Formula  Space group  Case  Method  Remark  Result
(100) Zr₃Hf₂C₅ surface  C2/m, #12  thickness t = 4.7 Å  PBEsol  -  density of states within about 0.2 eV of the Fermi level 0.796 states/eV per atom
In₂B₂As₃Sb  Cm, #8  -  HSE06  -  density of states within about 0.2 eV of the Fermi level 0.063 states/eV per atom
Ti₅Ge  Cmmm, #65  -  HSE06  -  density of states within about 0.2 eV of the Fermi level 0.553 states/eV per atom
(0001) face-centered cubic gold surface  -  thickness t = 9.8 Å  r²SCAN  -  density of states within about 0.2 eV of the Fermi level 0.292 states/eV per atom
Au2Cu3  R-3m  -  PBEsol+SOC  -  density of states within about 0.2 eV of the Fermi level 0.315 states/eV per atom
TiIn  -  (001) film, about 10 Å thick ({10-10} on the underlying hexagonal axes), with Au for the outermost In  HSE06  doubtful: the run may have ended in a false, metastable or unconverged electronic or spin state  density of states within about 0.2 eV of the Fermi level 0.336 states/eV per atom; spin polarisation near the Fermi level -17.06 %; largest spin moment on one atom 1.721 μB
(110) CuCo₃ surface  P4/mmm, #123  thickness t = 5.2 Å  HSE06  doubtful: the cells may be in different spin or electronic states, so their differences needn't come from the stated change  density of states within about 0.2 eV of the Fermi level 0.274 states/eV per atom; spin polarisation near the Fermi level -4.88 %; largest spin moment on one atom 2.107 μB
(110) B2 TcV surface  -  thickness t = 10.6 Å  v2-sregTM  -  density of states within about 0.2 eV of the Fermi level 0.710 states/eV per atom
L12 Pt3Ag  Pm-3m  (311) surface, 3.6 Å film  optB88-vdW  doubtful  density of states within about 0.2 eV of the Fermi level 1.310 states/eV per atom
(100) Ga₂SbS₄ surface  I4/m, #87  thickness t = 3.6 Å  PBEsol  -  density of states within about 0.2 eV of the Fermi level 0.600 states/eV per atom
(10-10) In₃AgIr₂Y₃ surface  P-62m, #189  thickness t = 6.6 Å  optB88-vdW  doubtful  density of states within about 0.2 eV of the Fermi level 0.792 states/eV per atom
(10-10) NiHf₆Se₂ surface  P-62m, #189  thickness t = 19.0 Å  BLYP  -  density of states within about 0.2 eV of the Fermi level 0.819 states/eV per atom
Ta4WMo5  P4/mmm  (110) surface, 6.8 Å film  PBEsol  doubtful  density of states within about 0.2 eV of the Fermi level 1.077 states/eV per atom
(11-20) Cu₂UAs₂ surface  P-3m1, #164  thickness t = 4.0 Å  rVV10  -  density of states within about 0.2 eV of the Fermi level 0.968 states/eV per atom; spin polarisation near the Fermi level 81.68 %; largest spin moment on one atom 1.999 μB
AuV₅  Cmmm, #65  -  HSE06  -  density of states within about 0.2 eV of the Fermi level 0.598 states/eV per atom
(110) In₆AsSb₅ surface  Amm2, #38  thickness t = 8.4 Å  HSE06  -  density of states within about 0.2 eV of the Fermi level 0.267 states/eV per atom
(11-20) GaMg₃ surface  P-6m2, #187  thickness t = 7.9 Å  PBEsol  doubtful  density of states within about 0.2 eV of the Fermi level 0.372 states/eV per atom
InLaMg₂Si  I4mm, #107  -  mBEEF  -  density of states within about 0.2 eV of the Fermi level 0.569 states/eV per atom
ZrTaC2  -  (010) film, about 9 Å thick, with W for the outermost Ta  LDA  -  density of states within about 0.2 eV of the Fermi level 0.298 states/eV per atom
(110) Zn₂Ni₃Ti surface  P4/mmm, #123  thickness t = 7.7 Å  PBEsol  -  density of states within about 0.2 eV of the Fermi level 0.711 states/eV per atom
(001) Sn₂In₂Mg₅ surface  C2/m, #12  thickness t = 12.4 Å  HSE06  -  density of states within about 0.2 eV of the Fermi level 0.336 states/eV per atom
Hf₄C₃N  -  (110) thin film, film thickness ~11 Å, {100}-oriented with respect to the parent cubic axes  PBEsol  -  density of states within about 0.2 eV of the Fermi level 0.163 states/eV per atom
(001) Ti₄C₂O surface  C2/m, #12  thickness t = 9.2 Å  BEEF-vdW  -  density of states within about 0.2 eV of the Fermi level 0.789 states/eV per atom
(010) PdCrAs surface  Pnma, #62  thickness t = 7.5 Å  mBEEF  -  density of states within about 0.2 eV of the Fermi level 0.535 states/eV per atom; spin polarisation near the Fermi level 18.37 %; largest spin moment on one atom 3.768 μB
(110) Ir₄RuW₅ surface  P4/mmm, #123  thickness t = 7.8 Å  HSE06  -  density of states within about 0.2 eV of the Fermi level 0.685 states/eV per atom
(110) Cr₅V₄ surface  I4/mmm, #139  thickness t = 18.3 Å  PBEsol  -  density of states within about 0.2 eV of the Fermi level 0.841 states/eV per atom
GaCuV₂  P2₁/m, #11  -  vdW-DF3-opt1  -  density of states within about 0.2 eV of the Fermi level 0.636 states/eV per atom
Cu₅NiPt₄  -  (100) thin film, thickness ≈ 13 Å, indices referred to the ordered cell, Ag substituted for the outermost Cu  BLYP  -  density of states within about 0.2 eV of the Fermi level 0.753 states/eV per atom; spin polarisation near the Fermi level -24.96 %; largest spin moment on one atom 0.643 μB
NiCo₃  Pmmn, #59  -  LDA  -  density of states within about 0.2 eV of the Fermi level 0.781 states/eV per atom; spin polarisation near the Fermi level -56.65 %; largest spin moment on one atom 1.586 μB
Sc3Ta2NbC6  C2/m  (010) surface, 14.3 Å film  HSE06  -  density of states within about 0.2 eV of the Fermi level 0.166 states/eV per atom
WTa₂  -  (110) thin film, around 9 Å thick, {611} surface in the parent cubic setting, substitutional Mo on the outermost W sites  r²SCAN  -  density of states within about 0.2 eV of the Fermi level 0.923 states/eV per atom
(001) InAu₃Pd surface  Cmcm, #63  thickness t = 7.9 Å  HSE06  -  density of states within about 0.2 eV of the Fermi level 0.280 states/eV per atom